First-principles data

At the r2SCAN level, MgV₂Si₄O₁₀F₂ [C2/m, #12] shows a theoretical minimum direct band gap of 2.61 eV.
At the HSE06 level, LiTlSiO₄ [Pnma, #62] shows a theoretical minimum direct band gap of 3.25 eV and a bandgap calculated with spin–orbit coupling (SOC) of 3.08 eV.
According to HSE06, Hg2ZnBr2Cl2 [C2] has a theoretical minimum direct band gap of 3.74 eV and a bandgap calculated with spin–orbit coupling (SOC) of 3.50 eV.
At the HSE06 level, Fr2Si4O9 [P63/m] shows a theoretical minimum direct band gap of 6.80 eV.
According to HSE06, Li₁₃Cu₄MgAl₁₅Se₇S₂₅ [P1, #1] has a theoretical minimum direct band gap of 4.04 eV and a bandgap calculated with spin–orbit coupling (SOC) of 4.03 eV.
According to HSE06, Sr₄Cd₂As₂Se₃ [P6₃/mmc, #194] has a theoretical minimum direct band gap of 1.67 eV.
According to HSE06, MgGa₃SnP₅ [P1, #1] has a theoretical minimum direct band gap of 2.17 eV and a bandgap calculated with spin–orbit coupling (SOC) of 2.01 eV.
According to HSE06, AlGe₂Se [P-3m1, #164] has a theoretical minimum direct band gap of 1.09 eV.